Simulation summary

The (0001) face of Sr2Ca2Zn3 (space group R-3m, No. 166) (8.8 Å thin film) was studied in optPBE-vdW, where its surface formation energy equals 0.3 J/m2. ZrGa2Al3 (space group C2/c, No. 15) was studied in GGA-PBEsol (remark: without LO-TO splitting), where its ω_max(Γ) equals 348 cm⁻¹.